DFT results

## Ni4AgBi5 (space group Cmcm)
r2SCAN+rVV10 results
G-modulus: 35 GPa
Young modulus: 95 GPa

## monoclinic CuZr2O5 (copper zirconium oxide) (space group P2_1/c, monoclinic)
r2SCAN+U+rVV10 results
calculated bandgap: 1.6 eV